Compound	Space group	Method	Result
Li6PSe5Cl	F-43m	LAK	calculated lowest direct bandgap 1.683 eV
AgS2TaO7	Cmcm	evGW@r2SCAN	calculated lowest direct bandgap 5.360 eV; median ħω of optical transitions 11.57 eV